When a surface Ir atom (bonded to 9 Ir, and to N of the adsorbate; 0.1 Å above the adsorbate-free surface's top heavy atom; one of 3 alike) beside adsorbed atomic N on bare (111)-oriented iridium surface (areal coverage of 0.98 per square nanometer) is calculated with r²SCAN ΔSCF on r²SCAN+rVV10 geometries, the Ir 4f7/2 BE (vs. EF, one-point calibration to experiment) is 60.75 eV, the Ir 4f7/2 relative binding energy (substrate line set to zero) is -0.05 eV, the initial-state component of the Ir 4f7/2 binding energy shift with respect to the substrate line is -0.10 eV and the Ir 4f7/2 final-state shift vs. the substrate line is 0.05 eV.